Calculated properties

We ran GGA-PBEsol on IrCo3 in Pm-3m, #221 (remark: doubtful) and found that its V/N is 11.4 Å³ per atom.
We ran WC on Mo5B2Si in I4/mcm (at 15 GPa) and found that its density of electronic states g(E) within roughly 0.4 eV on either side of the Fermi level is 0.579 states/eV per atom.
We ran optB88-vdW on Cu2MnSn in Cmcm, #63 (-2.25% biaxial strain in the (100) plane, other dimensions held) and found that its net magnetization is 0.83 μ_B/atom. As measured, unstrained Cu2MnSn (Fm-3m) has a saturation moment per atom of 1.02 μB.
We ran LDA on Ba2SnTiO6 in P4mm, #99 (started as Pm) and found that its computed direct band gap is 2.965 eV.
We ran r²SCAN on hexagonal NbB2 (+2.4% biaxial strain in the (0001) plane) and found that its lowest ω_opt(Γ) (< 0 if imaginary) is 404.4 cm^-1.
When a sheet of HfPtSSe3 (+1% biaxial strain in its plane) is calculated with HSE06@PBE, the computed direct band gap is 1.792 eV.
When MgZnO2 in R-3m (+2% biaxial strain in the (0001) plane) is calculated with GGA-PBE, the electron effective mass m* is 0.25 m0.
When rock-salt BaS in Fm-3m, #225 (+2% uniaxial strain along [110]) is calculated with PET-OMAD-S (machine-learned potential), the strain energy Es is 1.978 meV/atom and the uniaxial stress (tension positive) is 1.005 GPa.
We ran LDA on Ta2AlN3 in Immm, #71 (at 8 GPa) and found that its density of electronic states g(E) within roughly 0.2 eV on either side of the Fermi level is 0.258 states/eV per atom.
When AgCu2Pt in F-43m, #216 (at 6 GPa) is calculated with r²SCAN, the lattice constant a is 6.028 Å, the density ρ is 13.04 g/cm³, the mean nearest-neighbor separation is 2.610 Å and the ⟨dNN⟩ (Pt site, 8-fold coordination) is 2.610 Å.
We ran PET-OMat-S+D3(BJ) (machine-learned potential) on cubic diamond (C) (remark: without LO-TO splitting) and found that its highest phonon wavenumber at q = 0 (without LO–TO splitting) is 1260 cm^-1. In experiments on C (Fd-3m), the highest zone-centre phonon is 1332 cm⁻¹ (diamond, single crystal, Raman).
We ran PET-OMat-S (machine-learned potential) on HfTiNbN3 in I4mm, #107 and found that its V/N is 10.9 Å³ per atom.
When ordered Li2Sn0.5Si0.5P2 in Amm2, #38 (at 6 GPa) is calculated with GGA-PBE, the V/N is 16.6 Å³ per atom.
When beta-HgS is calculated with LDA (remark: doubtful), the density ρ is 7.824 g/cm³. As measured, HgS (F-43m) has a density of 7730 kg/m³, or 7.73 g/cm³ (β, 298 K).
When Y2CoZn4Pb4 in Pmm2, #25 is calculated with LAK, the density of electronic states g(E) within roughly 0.4 eV on either side of the Fermi level is 0.447 states/eV per atom.
We ran MACE-MPA-0 (machine-learned potential) on CsNiCl3 in R-3m, #166 and found that its ΔHf is -1.27 eV per atom.